compound & case & method & result \\
\hline
gaseous MoF5(SH) & name: pentafluoro(sulfanyl)molybdenum & ωB97M-V//ωB97X-D3(BJ) & E(cation, rearranged minimum) − E(cation, neutral geometry) -1.39 eV; ΔE for anion relaxation from the neutral equilibrium structure -0.74 eV \\
gaseous BMe2(OH2) & name: aquadimethylboron & ωB97M-V//ωB97X-D3(BJ) & energy of the relaxed cation relative to the cation at the neutral geometry -1.43 eV \\